Simulation summary

monoclinic NaSr2YMg8N8 in C2/m / a fit to the RPA's screening (on r²SCAN's bands) / range-separation parameter μ 1.29 Å⁻¹
Li3TaSe4 in I-42m / r²SCAN+rVV10 / net magnetic moment μ 0.00 μ_B/atom
Ni4IrN in Cmmm / r2SCAN / density 11.33 g/cm³ / energy relative to competing phases 132 meV per atom / E_coh 4.97 eV per atom / DOS(EF) 0.74 per eV per atom
tetragonal ThSn2S4 (thorium tin sulfide) in I4/mmm / HSE06+D3 / enthalpy of formation -1.19 eV per atom
triclinic La12BiMg3Al5Se27 in P1 / HSE06 / calculated electronic band gap 2.11 eV
PdPt4Au in C2/m, (001) surface / RPBE (remark: on (001), next to Au) / final-state energy EFS for CH4 dissociation (adjacent fragments, RPBE) 1.36 eV
orthorhombic GaAl2Sb3 (gallium aluminum antimonide) in Imm2, point defect H_i / the study of a defect (r²SCAN+rVV10, against HSE06's band edges) / defect formation energy at mid-gap under the most favorable growth conditions 1.60 eV
hexagonal CsZr9Se12 (cesium zirconium selenide) in P-62m, NM calculation / r2SCAN / density 5.54 g/cm³ / E_coh 5.27 eV per atom / DOS(EF) 1.017 per eV per atom